Calculated properties

| crystal | system | theory | remark | change in s-orbital occupation in the atomic sphere relative to the same atom in the defect-free structure |
|---|---|---|---|---|
| InGaZnO4 (amorphous, low density, 4.75 g/cm³) | In atom (with a share of the trapped electrons; neighbours O at 2.02, 2.20 and 2.24 Å; nearest metal In at 2.77 Å; 2.14 Å from the defect) at an O vacancy holding one H (charge -1; as H on metal; the missing O was bonded to 2 In and 1 Zn; nearest metals In at 2.1 Å, In at 2.1 Å, Zn at 2.2 Å, Zn at 2.7 Å and Zn at 3.6 Å) | r²SCAN | a learned potential made the glass; metals trap two of the electrons, and in HSE06 such forms are almost never as stable as charge +1 | 0.16 |
| amorphous In-Zn-O with In:Zn = 1:1 | In atom (with a share of the trapped electrons; neighbours O at 2.21, 2.27, 2.36 and 2.41 Å; nearest metal Zn at 2.82 Å; 1.48 Å from the defect) at an O vacancy (charge 0; the missing O was bonded to 1 In and 3 Zn; nearest metals In at 1.5 Å, Zn at 1.7 Å, Zn at 2.4 Å, Zn at 2.4 Å and In at 3.4 Å) | r²SCAN | a learned potential made the glass | 0.21 |
| amorphous In-Zn-O with In:Zn = 1:3 | In atom (with a share of the trapped electrons; neighbours O at 2.17, 2.22, 2.26 and 2.49 Å; nearest metal Zn at 3.07 Å; 3.99 Å from the defect) at interstitial H (charge -1; as a hydroxyl; nearest metals Zn at 2.2 Å, In at 2.4 Å, Zn at 2.5 Å, In at 2.6 Å and Zn at 2.6 Å) | r²SCAN | a learned potential made the glass; it may ionize in a larger cell; metals trap two of the electrons, and in HSE06 such forms are almost never as stable as charge +1; includes a lasting rearrangement of the glass | 0.21 |
| amorphous InGaZnO_x (In/Ga/Zn molar ratio 3/1/1) | Ga atom (with a share of the trapped electrons; neighbours O at 1.86, 1.88 and 1.95 Å; nearest metal Zn at 2.34 Å; 2.62 Å from the defect) at interstitial H (charge -1; as a hydroxyl; nearest metals Zn at 2.3 Å, Zn at 2.4 Å, Ga at 2.5 Å, Ga at 2.6 Å and In at 2.6 Å) | r²SCAN | a learned potential made the glass; it may ionize in a larger cell; metals trap two of the electrons, and in HSE06 such forms are almost never as stable as charge +1 | 0.13 |
| amorphous In-Ga-Zn oxide (In:Ga:Zn = 1:4:1) | In atom (with a share of the trapped electrons; neighbours O at 2.11, 2.23, 2.27 and 2.46 Å; nearest metal Ga at 2.66 Å; 4.24 Å from the defect) at interstitial H (charge -1; as a hydroxyl; nearest metals Ga at 2.4 Å, Ga at 2.5 Å, Ga at 2.9 Å, In at 3.1 Å and Ga at 3.3 Å) | r²SCAN | a learned potential made the glass; metals trap two of the electrons, and in HSE06 such forms are almost never as stable as charge +1 | 0.19 |
| amorphous Ga-Zn oxide (Ga:Zn = 1:1) | Zn atom (with a share of the trapped electrons; neighbours O at 1.92 and 1.93 Å; nearest metal Zn at 2.44 Å; 4.16 Å from the defect) at interstitial H (charge -1; as a hydroxyl; nearest metals Ga at 2.4 Å, Zn at 2.4 Å, Zn at 2.7 Å, Zn at 3.1 Å and Zn at 3.2 Å) | r²SCAN | a learned potential made the glass; metals trap two of the electrons, and in HSE06 such forms are almost never as stable as charge +1; includes a lasting rearrangement of the glass | 0.07 |
| amorphous InGaZnO_x (In/Ga/Zn molar ratio 1/1/2) | In atom (with a share of the trapped electrons; neighbours O at 2.13, 2.17 and 2.24 Å; nearest metal Zn at 2.61 Å; 1.51 Å from the defect) at an O vacancy (charge 0; the missing O was bonded to 1 In, 1 Ga and 2 Zn; nearest metals In at 1.5 Å, Zn at 2.2 Å, Zn at 2.3 Å, Ga at 2.7 Å and Zn at 3.5 Å) | r²SCAN | a learned potential made the glass | 0.21 |
| amorphous Ga2O3 | Ga atom (with a share of the trapped electrons; neighbours O at 1.98, 1.99 and 2.20 Å; nearest metal Ga at 2.96 Å; 1.98 Å from the defect) at interstitial H (charge -1; as a hydroxyl; nearest metals Ga at 2.0 Å, Ga at 2.5 Å, Ga at 2.5 Å, Ga at 3.1 Å and Ga at 3.7 Å) | r²SCAN | a learned potential made the glass; metals trap two of the electrons, and in HSE06 such forms are almost never as stable as charge +1 | 0.33 |
| amorphous In-Ga-O with In:Ga = 1:1 | In atom (with a share of the trapped electrons; neighbours O at 2.09, 2.13, 2.19 and 2.26 Å; nearest metal Ga at 3.01 Å; 1.82 Å from the defect) at an O vacancy (charge 0; the missing O was bonded to 3 In and 1 Ga; nearest metals Ga at 1.8 Å, In at 1.8 Å, In at 2.2 Å, In at 2.5 Å and Ga at 3.3 Å) | r²SCAN | a learned potential made the glass | 0.09 |
| amorphous In-Ga-O with In:Ga = 3:1 | In atom (with a share of the trapped electrons; neighbours O at 2.10, 2.13, 2.21 and 2.21 Å; nearest metal In at 3.11 Å; 4.67 Å from the defect) at interstitial H (charge -1; as a hydroxyl; nearest metals In at 2.5 Å, In at 2.5 Å, In at 2.8 Å, In at 3.0 Å and In at 3.1 Å) | r²SCAN | a learned potential made the glass; it may ionize in a larger cell; metals trap two of the electrons, and in HSE06 such forms are almost never as stable as charge +1; includes a lasting rearrangement of the glass | 0.06 |
| amorphous InGaZnO_x (In/Ga/Zn molar ratio 10/1/1) | In atom (with a share of the trapped electrons; neighbours O at 2.14, 2.14, 2.15 and 2.16 Å; nearest metal In at 3.13 Å; 1.84 Å from the defect) at an O vacancy (charge 0; the missing O was bonded to 3 In; nearest metals In at 1.8 Å, In at 2.3 Å, In at 2.3 Å, In at 3.1 Å and In at 3.6 Å) | r²SCAN | a learned potential made the glass; it may ionize in a larger cell | 0.09 |
| amorphous Ga-Zn-O with Ga:Zn = 1:2 | Ga atom (with a share of the trapped electrons; neighbours O at 1.86, 1.89 and 1.97 Å; nearest metal Zn at 2.35 Å; 3.22 Å from the defect) at an O vacancy holding one H (charge -1; as H on metal; the missing O was bonded to 2 Ga and 1 Zn; nearest metals Zn at 1.6 Å, Ga at 1.8 Å, Zn at 3.0 Å, Ga at 3.2 Å and Zn at 3.3 Å) | r²SCAN | a learned potential made the glass; metals trap two of the electrons, and in HSE06 such forms are almost never as stable as charge +1 | 0.13 |